formula & space group & method & theoretical smallest valence-to-conduction band gap at the same k-point [eV] \\
\hline
Y2AlGaN4 & C2/m & HSE06 & 2.747 \\